At the r²SCAN level, ScNbB4 (102) (No. 71) shows a work function of 4.07 eV.
At the r²SCAN level, Ti4N3 (201) (No. 12) shows a work function of 3.35 eV.
At the r²SCAN+rVV10 level, the (111) surface of ScIr3B (Pm-3m) shows a work function of 5.20 eV.
At the r²SCAN+D4 level, the (001) surface of ScHf (P4/nmm) shows a work function of 3.36 eV.
At the r²SCAN level, the (111) surface of Ta2MoFe (Fm-3m) shows a work function of 3.92 eV.
At the r²SCAN level, Ni3Si2 (10-1) (No. 11) (without spin polarization) shows a work function of 4.83 eV.
According to PBEsol, YSc2P2S (130) (No. 71) has a work function of 3.39 eV.
At the r²SCAN+rVV10 level, NbO2 (010) (No. 14) shows a work function of 4.60 eV.
At the PBEsol level, Zr2CN (100) (No. 227) shows a work function of 2.97 eV.
According to r²SCAN, the (10-10) surface of Zr3TiN4 (P-3m1) has a work function of 3.23 eV.
At the r²SCAN level, Fe3Cu (331) (No. 225) shows a work function of 4.40 eV.
According to r²SCAN, the (0001) surface of Hf2CPo (P63/mmc) has a work function of 4.33 eV.